DFT results

La2PtCu3Al4 (space group No. 115), Tl substituting for Al (site 2 of 3), 1 in 16 by HSE06 -> electronic DOS in a window of about ±0.4 eV centered on the Fermi energy 0.527 states/eV per atom
Mo4SSe2Te5 (space group No. 8), Br substituting for Se (site 2 of 2), 1 in 4 by HSE06 (remark: doubtful: it includes the strain energy of another functional's geometry) -> energy of substitution 1.28 eV
Tl2Pd3Se4 (space group No. 69), Mg substituting for Tl, 1 in 8 by optPBE-vdW -> energy of substitution 0.52 eV
LaZr2Ir2 (space group No. 139), (100) facet, 4.5 Å film by r2SCAN+SOC -> electronic DOS in a window of about ±0.2 eV centered on the Fermi energy 0.979 states/eV per atom
FeIr5 (space group No. 8) by MACE-MPA-0 (machine-learned potential) -> lowest zone-centre optic mode frequency (negative when imaginary) 83.98 cm-1
Fe6CoPd3Ni2 (space group No. 99) by PBEsol -> electronic DOS in a window of about ±0.4 eV centered on the Fermi energy 0.862 states/eV per atom, electron spin polarization in an energy window around EF -55.46 %, maximum site-projected spin moment 2.916 μB
Zr2TaWC4 (space group No. 10), Nb substituting for Ta, 1 in 4 by r2SCAN -> cell length a 5.553 Å, b 3.208 Å, lattice parameter c 5.589 Å, average distance from the dopant site to its 6 nearest neighbors 2.245 Å, relative change in volume per atom 0.091 %
Sc3Si5 (space group P1), neutral H interstitial, 32-atom cell by r2SCAN+D3(BJ) -> electronic DOS in a window of about ±0.4 eV centered on the Fermi energy 0.266 states/eV per atom